When Hf2ZrGeO8 in C222, No. 21 is calculated with LAK (remark: doubtful: it includes the strain energy of another functional's geometry), the formation enthalpy is -3.33 eV atom⁻¹. We ran vdW-DF2 on Mg2Pb in Fm-3m, No. 225 and found that its lowest zone-centre optic mode frequency (negative when imaginary) is 137.9 cm-1. When SnGeSi2O8 in P1, No. 1 (under uniaxial strain of +1.5% in the [001] direction) is calculated with DFT (PBE) (remark: doubtful), the m_h* (harmonic average over directions) is 5.912 m₀. We ran Stillinger-Weber (force field) on ordered Cd0.75Hg0.25Te in Pm, No. 6 ([010] axis strained by +3%, remaining dimensions unchanged) and found that its strain energy per atom is 6.197 meV per atom and its σ_uniaxial (tensile > 0) is 1.935 GPa.